Calculated properties

Task: estimate the RPBE//rev-vdW-DF2 result for SiHI2 on Ni-terminated δ-Ni2Si(100) (b < a < c setting) with 13.4 Si nm⁻² preadsorbed (1.05 nm² of surface per periodic cell) (remark: the same calculation in rev-vdW-DF2 missed its lab check on clean surfaces; the surface itself rearranges).
Answer: formation energy taking HI(g), SiH4(g) and H2(g) as reference states -1.77 eV

Task: estimate the HSE06 on r2SCAN geometries result for a Zn atom (bonded to 4 O; 3.12 Å from the defect) at an O vacancy with two H 4.3 Å away (charge 0; as two H on metals; the missing O was bonded to 4 In; the metals nearest to the vacant site are In at 2.2 Å, In at 2.7 Å, In at 2.7 Å, In at 2.9 Å and Zn at 3.0 Å) in amorphous In-Zn oxide (In:Zn = 1:2) (remark: such values missed their lab check; a learned potential made the glass; includes a lasting rearrangement of the glass).
Answer: ⁶⁷Zn quadrupolar coupling constant C_Q 40.6 MHz

Task: estimate the DD-PBE0 on HSE06 geometries result for a germanium-on-magnesium substitution in rock-salt magnesium oxide (charge +1, spin 1/2, about Oh symmetry, nucleus: Mg with 6 O at 2.07 to 2.13 Å, 3.01 Å from the atom with the most spin, mean of 12 alike) (remark: this charge is never the stable one).
Answer: ²⁵Mg nuclear quadrupole coupling constant -1.21 MHz and N↑ − N↓ in the atom's Voronoi cell -0.001 electrons

Q: What does r²SCAN give for a copper-on-hafnium substitution in zircon-type hafnium silicate (M_tot = 1 μ_B at q = -2, M_tot = 0 μ_B at q = -3) (remark: this method missed its lab check)?
A: The triple acceptor level (3−/2−) above Ev is 4.43 eV and the triple acceptor level (3−/2−) below Ec is 1.57 eV.